Computed values

trigonal Zn2Mg2S3Se (P3m1, #156), (11-20) surface, 3.9 Å film | optB88-vdW | E_vac − E_VBM: 6.44 eV
α-zirconium (P63/mmc, #194), (11-20) surface, 4.8 Å film | PBE | average nearest-neighbor distance: 3.023 angstrom | z_max − z_min of the slab's atomic positions: 3.011 angstrom | separation of the closest pair of atoms: 3.012 angstrom
β-trisilicon tetranitride (P63/m, #176), substitutional C on the N site (site 1 of 2), 6.25% C | PBE+D3(BJ) | total spin moment m_s of the cell: 1 μ_B | maximum local spin moment: 0.358 μ_B
corundum-type diindium trioxide, (0001) surface, 7.3 Å film | AM05 | E_vac − E_VBM: 6.73 eV; vs experiment: In2O3 (Ia-3): ionisation energy = 8.15 eV